First-principles data

(111) face of bare silver, ordered monolayer of the amine C10H6F17N (R-NH2 → RNH2*, R = 1H,1H,2H,2H-perfluorodecyl), 1-molecule cell, 2.32 molecules/nm²
functional: rev-vdW-DF2
remark: this kind of calculation missed its lab check
adlayer thickness from the outermost atom of the uncoated surface to that of the adsorbates, disregarding hydrogen: 10.6 Å

(111) face of bare gold, ordered monolayer of the alcohol C8H18O (R-OH → RO* + ½ H2, R = octyl), 2-molecule cell, 3.92 molecules/nm²
functional: rev-vdW-DF2
remark: this kind of calculation missed its lab check; without the herringbone reconstruction
adlayer thickness from the outermost atom of the uncoated surface to that of the adsorbates, disregarding hydrogen: 8.5 Å